- Co2Pd5AuNi6 (space group C2): PBEsol net magnetic moment μ 0.66 μB/atom
- HfVSnS6 (space group Cm), sheet, 1 layer: rVV10 net magnetic moment μ 0.11 μB/atom